BN (P63mc, hexagonal), WZ, (10-10)[-12-10] shear loading, other σ_ij = 0
functional: HSE06 on r²SCAN geometries
remark: on a coarse k-mesh that may miss the band edges
bandgap at the r2SCAN peak stress: 4.37 eV

La2O3 (P-3m1, trigonal), A-type, tensile strain applied along [2-1-10], all other stresses kept at zero
functional: HSE06 on r²SCAN geometries
remark: past the first instability in r2SCAN; on a coarse k-mesh that may miss the band edges
bandgap at the r2SCAN peak stress: 4.57 eV

Σ67 (337)[1-10] symmetric tilt grain boundary in rock-salt MgO
functional: DFT-HSE06
remark: from thin grains and few k-points, so it can be tenths of an eV off; the two grains' band edges are offset, which narrows the gap
theoretical band-gap energy: 4.74 eV
topmost occupied level with respect to the bulk VBM: 0.15 eV
lowest unoccupied level measured from the bulk CBM: -1.35 eV